an N vacancy with added H near the interface of Si3N4 on the polar faces of GaN, 1.4 Å into the amorphous Si3N4 from interface 2, the N face, (000-1), of GaN against Si3N4 / HSE (remark: one site in one model; a metastable level; the passivant doesn't stay bonded at the defect; this method missed its lab check) / transition level above valence band of GaN (+1/0): 1.03 eV